rev-vdW-DF2 run on adsorbed CH3CH2OH on Ru(0001) with preadsorbed O at 9.8 atoms/nm², 1.02 nm² surface supercell finished: shortest interfacial O–Ru bond, adsorbate O to surface Ru = 2.21 Å, longest intra-adsorbate C-H bond length = 1.10 Å, C-C bond length of the adsorbed species = 1.51 Å, r(C–O) within the adsorbate = 1.47 Å, r(O–H) within the adsorbate = 0.98 Å